{"formula": "amorphous InGaZnO4 of low density (5.53 g/cm³)", "case": "O atom (bonded to 2 In and 1 Ga; 2.93 Å from the defect) at interstitial H (charge +1; as a hydroxyl; nearest metals In at 2.6 Å, In at 2.6 Å, Ga at 2.8 Å, Zn at 3.1 Å and In at 3.1 Å)", "xc": "DFT (r2SCAN)", "remark": "not checked against measurements; a learned potential made the glass; includes a lasting rearrangement of the glass; without the cell's charged background, about 0.2 eV higher per unit of positive charge; with the core hole its sign may differ", "initial-state O 1s core-level binding energy shift relative to the O average in the defect-free film [eV]": -0.14, "change in the atom's initial-state O 1s binding energy on introducing the defect [eV]": -0.23}